First-principles data

- CaNaO2 (No. 123): PBEsol ΔEf -1.85 eV/atom
- Mg3ScAg4 (No. 123), ordered, space group P4/mmm, 33% unlike pairs: LDA mean atomic volume 17.4 Å^3/atom
- 1T-NbSe2 (P-3m1), on the lattice of CrSe2: r²SCAN density of states within about 0.2 eV of the Fermi energy 0.692 states/eV per atom, mean Fermi speed 4.082 10⁵ m/s
- Pb2TiSnO6 (No. 123), at p = 4 GPa: GLLB-SC calculated minimum vertical band gap 4.157 eV